{"formula": "bare W(110)", "case": "surface W atom (bonded to H and 10 W; level with the adsorbate-free surface's top heavy atom; one of 3 alike) beside reacted SiH2 (split into Si (on W) and 2 × H (on W)), coverage 0.88 per nm²", "xc": "r2SCAN+rVV10", "remark": "other products may be lower", "bond length W-H [Å]": 1.89, "shortest bond length W-W [Å]": 2.68, "longest bond length W-W [Å]": 3.17}